First-principles data

Calculations on Bi3In4N [P-43m] with DFT-r2SCAN yield a calculated band gap of 0.0 eV. With HISS, we obtain for CGaRe2 [R3m] a calculated band gap of 0.0 eV. Calculations on Au4Nb3V [I4/mmm] with DFT-HSE06 yield a calculated band gap of 0.0 eV. Calculations on BaMgC2N4 [P2/m] with DFT-PBEsol yield a calculated band gap of 2.6 eV. Calculations on As2CoO6 [P-31m] with DFT (LDA) (remark: not the ground state) yield a calculated band gap of 0.0 eV. Calculations on Cs2KZrOH5 [I4mm] (-1% uniaxial strain along [100]) with DFT-HSE06 yield a calculated band gap of 3.1 eV. Calculations on InNbO4 (indium niobate) [Cmcm] with HISS yield a calculated band gap of 5.8 eV. Calculations on S5TeTi2W [P3m1] (using the WMo2S5Te cell parameters) with HSE06+D3(BJ) yield a calculated band gap of 0.0 eV. Calculations on Mo4TaW3 [Pmmm] (under biaxial strain of +0.75% in the (100) plane) with HISS yield a calculated band gap of 0.0 eV. With GW (G0W0 from HSE06), we obtain for AlN8Sc6Y [Cmmm] a calculated band gap of 1.2 eV. Calculations on Mo4NbSi [Amm2] (+1% uniaxial deformation along [001]) with AM05 yield a calculated band gap of 0.0 eV. Calculations on Na3S2Se2Ta [Fmm2] with r2SCANh yield a calculated band gap of 2.8 eV. Calculations on AlB2-type scandium diboride (under biaxial strain of +1.6% in the (0001) plane) with HSE12s yield a calculated band gap of 0.0 eV. As measured, unstrained ScB2 (P6/mmm) has a band gap of 0 eV (a metal, no gap). Calculations on anti-K2NiF4-type Bi2Ca4O with DFT-PBEsol yield a calculated band gap of 0.7 eV. Calculations on BiRbSr [P4/nmm] with DD-RSH-CAM yield a calculated band gap of 1.5 eV. With HISS, we obtain for Cd2KMg2Sb3 [R-3m] a calculated band gap of 1.1 eV.